Within GGA-PBEsol, Ba2MgTeO6 [Fm-3m] is found to have a K0 of 125 GPa.

Within SevenNet-l3i5 (machine-learned potential), Mg3TaNb2Pt6 [Cmmm, No. 65] is found to have a K0 of 131 GPa.

HfAu2In [P4/mmm] was studied in HSE06 hybrid DFT, where its K0 equals 103 GPa.

Ni4GaAlSn2 [Pmmm] was studied in MACE-MPA-0 (machine-learned potential), where its K0 equals 126 GPa.

HgCd2S2Te [P3m1, No. 156] was studied in PET-MAD-S 1.6 (machine-learned potential), where its K0 equals 49 GPa.

Within MACE-MPA-0 (machine-learned potential), LaN2 [I4/mmm] (remark: doubtful: the cell is unstable against strain in DFT) is found to have a K0 of 105 GPa.

Cd3MgSTe3 [P3m1, No. 156] was studied in GGA-PBEsol, where its K0 equals 43 GPa.

Hg2Ga2O5 [R3m] was studied in MACE-MPA-0+D3(BJ) (machine-learned potential), where its K0 equals 130 GPa.

BaSrMgP2 [Cm] was studied in GGA-PBEsol, where its K0 equals 44 GPa.

Within PET-OMAD-S (machine-learned potential), VNb2Mo5 [I4/mmm, No. 139] is found to have a K0 of 221 GPa.

Mg3BeSTe3 [R3m, No. 160] was studied in B3LYP, where its K0 equals 43 GPa.

SrAg6F8 [R-3, No. 148] was studied in GGA-PBEsol, where its K0 equals 60 GPa.

LaSnN [P4/nmm, No. 129] was studied in HSE06 hybrid DFT, where its K0 equals 32 GPa.

Within r2SCAN meta-GGA, Ti5Pd [P4/mmm] is found to have a K0 of 127 GPa.

ZrSnTaSe4Te2 [Cm, No. 8] was studied in PET-OMAD-S (machine-learned potential), where its K0 equals 23 GPa.

Within GGA-PBEsol, BaLaPd2As2 [P-3m1, No. 164] is found to have a K0 of 82 GPa.